First-principles data

oxygen vacancy in low-density amorphous InGaZnO$_{4}$ (4.75 g/cm³) (model 2 (168 atoms/cell)) was studied in HISS (remark: a learned potential made the glass; not checked against measurements), where its long-range migration barrier from the deepest site (charge +2) equals 2.12 eV.